## clean (001)-oriented C54 TiSi2 surface, surface Ti atom (bonded to 8 Si, and to 2 N of the adsorbate; 1.8 Å below the adsorbate-free surface's top heavy atom) beside intact adsorbed N2, coverage 0.64 per nm²
r2SCAN+rVV10 results
remark: the thin slab distorts; the surface is metastable, as it has a lower form; a bond of the surface opens
d_min(Ti–Si): 2.72 Å
longest Ti-Si bond distance: 2.91 Å
closest Ti–N contact distance to the adsorbate: 2.25 Å
longest Ti–N bond length to the adsorbate: 2.27 Å